Calculated properties

- Co2P2SeS [P21]: HSEsol (remark: doubtful) mean electron effective mass 1.98 electron masses
- ZnAl2HfN4 [I-42m, tetragonal]: HSE06 mean electron effective mass 0.46 electron masses
- K2Cs2SSe [P4mm]: PBEsol mean electron effective mass 0.35 electron masses
- Y4S3O4 [Amm2]: HSE06 mean electron effective mass 0.36 electron masses
- Cs2KRhCl6 [Fm-3m, cubic]: r²SCAN mean electron effective mass 0.97 electron masses
- YLu2F3Br6 [C2/m, monoclinic]: rVV10 mean electron effective mass 0.66 electron masses
- ZnPSe3 [R-3, rhombohedral]: rVV10 mean electron effective mass 0.14 electron masses
- KAlS2 [R-3m]: LDA mean electron effective mass 0.39 electron masses
- SrGeSeO6 [P312, trigonal]: LDA mean electron effective mass 0.54 electron masses
- BaSrCaF6 [Imm2, orthorhombic]: r2SCAN+D3(BJ)-ATM mean electron effective mass 0.54 electron masses
- BaSr3Li4Sb4 [C2/m, monoclinic]: r²SCAN (remark: doubtful) mean electron effective mass 0.39 electron masses
- Ba2AlNbO6 [Fm-3m, cubic]: rSCAN (remark: doubtful) mean electron effective mass 1.07 electron masses
- Li2PbGeSe2S2 [Fmm2, orthorhombic]: PBEsol (remark: doubtful) mean electron effective mass 0.33 electron masses
- Ca3Zn3BiAs2H3 [R3, rhombohedral]: PBEsol+D3 mean electron effective mass 0.26 electron masses
- KAlTe2 [C2, monoclinic]: vdW-DF3-opt1 mean electron effective mass 0.72 electron masses
- CsNaS2 [Imm2, orthorhombic]: rMS-RPBEl mean electron effective mass 0.77 electron masses
- Cd2Pb2SSe3 [P3m1, trigonal]: PBEsol mean electron effective mass 0.26 electron masses
- GeBi2Se4 [R3m, rhombohedral]: vdW-DF3-opt2 (remark: doubtful: the gap is so narrow that the bands may be inverted) mean electron effective mass 1.31 electron masses
- Mg2Ga2O5 [R3m, rhombohedral]: HSE06 mean electron effective mass 0.29 electron masses
- RbNa2AgSO [Pmn2_1, orthorhombic]: r2SCAN+D3(BJ) mean electron effective mass 0.63 electron masses
- Cu2ZnGeSe4 [I-4, tetragonal]: HSE06 mean electron effective mass 0.12 electron masses
- MnNb2O6 [C2/m]: PBEsol+U mean electron effective mass 1.42 electron masses
- Rb3NaCuI5 [Imm2]: r²SCAN mean electron effective mass 0.32 electron masses
- Rb3K3Te2SSe3 [R3, rhombohedral]: SOGGA11 mean electron effective mass 0.58 electron masses